DFT results

NZr in #225, nickel substitutional on nitrogen (Ni(N)) by r2SCAN (remark: not checked against measurements) → dissolution energy of Ni with bulk Ni and N2 as reference states 4.84 eV
Hf(OiPr)4 adsorbed on amorphous SiO2 with 4.1 OH per nm², adsorbed as the whole molecule, 0.34 per square nanometre by r2SCAN+rVV10 (remark: one small patch, and a learned potential made the glass; the surface is metastable, as it has a lower form; at best metastable, as a reacted form is lower in r2SCAN+rVV10) → net atoms-in-molecules (Bader) charge on the adsorbate 0.08 e, vacuum-level change caused by the adsorbate -0.19 eV
unmodified cobalt (0001), ordered monolayer of the amine C6H7N (R-NH2 → RNH2*, R = phenyl), 3.17 molecules per square nanometre, with 1 in the computational cell by rev-vdW-DF2 (remark: not checked against measurements; uncertain by about 0.2 μB) → change in slab spin moment due to the molecular overlayer (ferromagnetic state) -0.3 μB per molecule
β-Si3N4(0001) with NH2 and NH coverages of 6.0 and 6.0 nm⁻², band of the antisymmetric Mo-C stretch of C bonded to Mo and O (mixed with the skeletal bend at C bonded to Mo and O; 2 modes per cell) at the reacting site after the step Mo(CO)6 → Mo(CO)5* + CO, 1.5 nm² surface cell by rev-vdW-DF2 (remark: not checked against measurements; the product may have lower forms) → IR band intensity per simulation cell (electric field along the surface normal) 1.1 km/mol
(10-10)-oriented AlN whose outermost Al atoms each carry one NH2 and whose outermost N atoms each carry one H, surface N atom (bonded to 3 H and Al; donating an H bond to Cl, donating an H bond to N; 0.1 Å above the adsorbate-free surface's top heavy atom) beside reacted HCl (split into Cl (with no bond to the surface) and H (on N)), areal coverage of 1.08 per square nanometer by r2SCAN on r2SCAN+rVV10 geometries (remark: other products may be lower) → Bader charge on N in the ground state -1.51 e, q_Bader(N) with the core hole (hole charge included) -1.43 e
H_i in a-In-Ga-Zn-O (In:Ga:Zn = 1:3:6), simulation cell of 154 atoms, sample ID 5, Fermi level at the conduction band bottom, energies vs. ½H2 by r2SCAN (remark: a learned potential made the glass; the activation energy is too high, to judge by measurements) → sum of the lowest formation energy and the long-range migration barrier, charge +1 0.27 eV
gas-phase reaction ZnMe(NEt2) → ZnHMe + EtN=CHMe by CCSD(T)//PBE0-D3(BJ) (remark: not checked against measurements) → reaction enthalpy ΔHr at T = 298 K 104.8 kJ/mol
GaN in #186, wurtzite phase, (10-10) biaxial tension, equal in-plane strains, zero stress normal to the plane by HSE06 on r2SCAN geometries (remark: not checked against measurements; in r2SCAN an instability sets in before the peak) → ideal biaxial strength estimated at the r2SCAN peak strain 34.2 GPa
interstitial H at the interfaces of Si3N4 on both polar surfaces of Al0.25Ga0.75N, z = 5.8 Å into the Al0.25Ga0.75N from interface 2, Al0.25Ga0.75N N face (000-1) against Si3N4, coordination 1 N (q = +1) and 3 Al (q = -1) by HSE06 (remark: one site in one model; the H stays a proton, with its electrons on the stack's own atoms) → net spin polarization N↑ − N↓ in charge state 0 1 Bohr magnetons, distance from the H atom to its nearest bonded neighbor, N, in the 0 charge state 1.049 Å, q_IAO(H), charge state 0 0.21 e, maximum Hirshfeld spin moment on a single atom (Ga), charge state 0 0.32 Bohr magnetons
amorphous phase of In-Ga-Zn-O with 2:1:1 cation stoichiometry, Ga atom (bonded to 4 O; 3.67 Å from the defect) at an O vacancy holding one H (charge -1; as H on metal; the missing O was bonded to 1 In, 1 Ga and 1 Zn; nearest metals In at 2.2 Å, In at 2.6 Å, Ga at 3.3 Å, Zn at 3.6 Å and Ga at 3.8 Å) by LAK on r2SCAN geometries (remark: such values missed their lab check; a learned potential made the glass; it may ionize in a larger cell; metals trap two of the electrons, and in HSE06 such forms are almost never as stable as charge +1; includes a lasting rearrangement of the glass) → NQCC C_Q for Ga-71 18.9 MHz
reaction 2 CoCp2(g) + 5/2 [Al(N(CH3)2)3]2(g) + 5/2 H2(g) → Co2Al5(s) + 15 CH3NCH2(g) + 10 C2H4(g) by ωB97M-V with measured sublimation enthalpies and rev-vdW-DF2's formation energy of the solid (remark: this method missed its lab check) → reaction enthalpy at 298 K 21.58 eV
bare TiN(100), reaction [C6H6N]* + MoO2Cl2 → Cl* + [C6H6N]MoO2Cl at a full inhibitor layer of aniline (bound by aniline → C6H6N* + ½ H2; 4.5 per nm²), 1.78 nm² cell, gas at 10 Pa by transition-state theory on rev-vdW-DF2//r2SCAN+rVV10 (remark: not checked against measurements; from a constrained structure, not a true saddle; in the adsorbed product the ligand only bridges to the surface; its electronic state is in doubt; the top may be a constrained point on the way into the layer; with estimated vibrations) → log10 of the site-normalised net rate (s⁻¹) at 250 °C, parallel reactions not considered -14.8, log10 of the site-normalised net rate (s⁻¹) at 400 °C, parallel reactions not considered -11.6, log10 of the site-normalised net rate (s⁻¹) at 550 °C, parallel reactions not considered -9.5
a-InGaZnO4 at a low density of 5.53 g/cm³, O atom (bonded to 2 In and 2 Zn; 3.40 Å from the defect) at an O vacancy holding two H (charge +2; as one H on metal and a hydroxyl; the missing O was bonded to 3 In and 1 Ga; nearest metals Ga at 1.9 Å, In at 2.3 Å, In at 2.4 Å, In at 2.6 Å and In at 3.5 Å) by r2SCAN (remark: such values missed their lab check; a learned potential made the glass; includes a lasting rearrangement of the glass) → oxygen-17 quadrupolar coupling C_Q 3.19 MHz, electric-field-gradient (EFG) asymmetry η 0.69
CH2CHCH2O adsorbed on the Rh(111) surface by rev-vdW-DF2 → net QTAIM charge on the adsorbate -0.47 e, adsorption-induced work function change at a coverage of one adsorbate per 1.01 nm² -0.76 eV, highest harmonic vibrational frequency of the adsorbate 3066 cm⁻¹
aqueous acid attack by H3O⁺ on cluster-modeled SnO2 (Sn(OH)3-OSn(OH)3) with hydrolytic Sn-O bond rupture, 1 further explicit water, etchant at 1 mol/L, hydrolysis by PBE0-D3(BJ)/SMD//B3LYP-D4 (remark: this method missed its lab check; the change with temperature is unreliable; the metal has fewer neighbors than in many solids, so may react far more easily than its film; the metal may hold too few waters; with so few waters the separated reactants lie too high, so the etchant seems too reactive; ωB97M-V's barriers on metals are below measured ones; forms with a further bridge, which can be much lower, were left out) → decadic logarithm of the Eyring–Polanyi rate per bond in s⁻¹ at 80 °C with etchant at 1 mol dm⁻³ 8.0, decadic logarithm of the Eyring–Polanyi rate per bond in s⁻¹ at 160 °C with etchant at 1 mol dm⁻³ 9.0
hexagonal SiC (4H, P6₃mc) with 3.0×10²¹ Sn atoms/cm³ occupying 6.25% of the Si positions, ordered neutral h-site dopants, 4 C neighbors, undoped-host lattice (r2SCAN), site sym. 3m, w/o SOC by r2SCAN (remark: not checked against measurements; another form is close in energy, and other methods may prefer it) → impurity potential seen by electrons 0.00 eV from EC at a crystal momentum transfer of 1.18 Å⁻¹ (rms matrix element × V_cell) 20 eV Å³
subsurface interstitial F under the Al(111) surface, 2.0 F atoms/nm², most stable site up to 2.15 Å deep by rev-vdW-DF2 (remark: this method missed its lab check on pure metals) → F absorption energy relative to gas-phase HF − ½ H2 (negative = exothermic) -0.01 eV
stepped Mo(321) with one Mo atom at a depth of 0.7 Å replaced by Cl, Cl moves off-site on relaxation by rev-vdW-DF2 (remark: this method missed its lab check on pure metals; run without spin, though it may be magnetic; metastable, as the impurity lies lower away from the site) → incorporation energy of Cl in place of Mo (Cl supplied by gaseous HCl minus ½ H2, displaced atom going to crystalline Mo) -0.78 eV, energy of segregation from the corresponding site 4.0 Å deep to this site (negative if favorable) -4.39 eV
diamond cubic Si, fluorine at an interstitial site (F(i)), growth conditions chosen to minimise the dopant's formation energy, F chemical potential -4.24 eV referenced to the element by r2SCAN with HSE06 band edges (remark: a lower state may be missing; not checked against measurements) → defect formation energy at the valence band maximum (q = +1) 1.84 eV, defect formation energy at the valence band maximum (q = -1) 3.42 eV, formation energy (EF = Eg/2) 2.41 eV
NiAs-type IrSn, r2SCAN lattice parameters and atomic positions by r2SCAN + SOC → product of bulk resistivity and electron mean free path for current along a, with constant mean free path 10.0 ×10⁻¹⁶ Ω m², ρ₀λ product along c (constant mean free path approximation) 15.6 ×10⁻¹⁶ Ω m², ρλ (constant λ, from direction-averaged σ) 11.4 ×10⁻¹⁶ Ω m²
amorphous hydrogenated silicon carbonitride (a-SiCN:H) containing 39 at.% hydrogen (Si36N22C28H54 model), reaction Si-H + HCl → Si-Cl + H2 of one molecule with one Si-H bond, at one 1.49 Å bond picked for a low transition state, with the attacked Si bonded to 1 H, 1 N and 2 C, and the leaving H to 1 Si, in the product by r2SCAN+rVV10 (remark: the glass is a bond-switching model) → Si···Cl separation of the attacked centre and the guest molecule's Cl 2.10 Å
Pd interstitial impurity inside a free-standing trigonal-prismatic (2H) WSe2 monolayer by HSE06 (remark: the same atoms are lower as another defect; such sites, shapes and spins missed their lab check) → net magnetic moment from spin at q = -2 0.0 Bohr magnetons, shortest Pd–Se bond length, charge state -2 2.31 Å, net atomic charge of Pd from Bader analysis, charge state -2 -0.35 e
Heusler GaNi2Zr, r2SCAN lattice parameters and atomic positions by r2SCAN (remark: the lattice has imaginary phonons at 295 K in one or more functionals) → ⟨vF⟩ 3.67 ×10⁵ m/s
Ru(0001) (clean surface), surface Ru atom (bonded to H and 9 Ru, and to 2 C of the adsorbate; 0.2 Å above the adsorbate-free surface's top heavy atom) beside the adsorbed product of the step Et* → CH2=CH2* + H* (earlier: Et is adsorbed alone), areal coverage of 0.99 per square nanometer by PBEsol ΔSCF on r2SCAN+rVV10 geometries (remark: the product may have lower forms) → Ru 3d5/2 binding energy (referenced to the Fermi level, calibrated to one measured line) 279.95 eV, Ru 3d5/2 relative binding energy (substrate line set to zero) -0.04 eV
Si2Ta in #181, (0001) facet by RPBE//rev-vdW-DF2 (remark: not checked against measurements) → electron work function 4.10 eV [measured: Si2Ta (P6222): work function 4.71 eV (298 K)]
fluorinated rutile TiO2(110), with 5.2 terminal F and 5.2 bridging F per nm², band of the Ti-F stretch of F bonded to Ti (mixed with the motion of the slab's own bonds; one mode per cell), 1.1 nm² surface cell by rev-vdW-DF2 (remark: such values missed their lab check in r2SCAN+rVV10; one of several forms of this termination) → harmonic frequency ω 744 cm⁻¹
subsurface O migration toward the (111) surface of Ir, most weakly bound atom of a 10.3 atoms/nm² O adlayer (6 per cell), the rest remaining adsorbed, from its most stable site at a depth of 2.15–4.3 Å to its most stable subsurface site within 2.15 Å of the surface by RPBE + harmonic transition-state theory on rescaled rev-vdW-DF2 geometries and vibrations (remark: not checked against measurements) → log₁₀(k/s⁻¹) at 200 °C -7.1, log₁₀(k/s⁻¹) at 300 °C -3.6, log₁₀(k/s⁻¹) at 400 °C -1.1
the aqueous cleavage of the Si-O bond of SiF3-OSi(OH)F2 (a cluster model of SiO2) by water, 3 further explicit waters, in pure water, associative path by r2SCAN-D4/SMD//B3LYP-D4 (remark: this method missed its lab check) → G(reactant complex) − G(separated reactants) at 25 °C 5.5 kJ/mol, Gibbs free energy at 25 °C of adduct intermediate Int1 referenced to the infinitely separated reactants -12.3 kJ/mol, Gibbs energy ΔG of transition state 2 (transfer of hydrogen) relative to the infinitely separated reactants at 25 °C -13.8 kJ/mol, Gibbs energy ΔG of the 2nd intermediate (addition complex) relative to the infinitely separated reactants at 25 °C -16.1 kJ/mol, ΔG(TS3, Si–O cleavage + H transfer) vs. separated reactants at 25 °C 9.6 kJ/mol, ΔG of the product complex vs. separated reactants (25 °C) -2.3 kJ/mol
AlHBr⁺ → H⁺ + AlBr in the gas phase by ωB97M-V//ωB97X-D3(BJ) (remark: not checked against measurements) → ΔE of dissociation at 0 K 7.60 eV
gas-phase dissociation In(vinyl)2⁻ → In(vinyl) + C2H3⁻ by ωB97M-V//ωB97X-D3(BJ) (remark: not checked against measurements) → ΔE of dissociation at 0 K 2.29 eV
[RuF5(OH)]³⁻ dissolved in water, oct., spin mult. 2 by B3LYP-D4/C-PCM with no outer waters → bond distance d(O–H) for the H with the most positive atomic charge 0.971 Å, zero-point vibrational energy 54.8 kJ/mol, coordination number of Ru 6
monoclinic (P21/c) Hf0.5Zr0.5O2 with Mg on 3.12% of the cation sites, compensating vacancies on 1.56% of the O sites and uncompensated vacancies on 3.12% of the O sites, stress-free, one quasi-random Zr16Hf15MgO61 cell by PBEsol (remark: not checked against measurements) → pseudocubic short-axis length 5.106 Å, intermediate pseudocubic lattice parameter 5.179 Å, longest pseudocubic lattice parameter 5.276 Å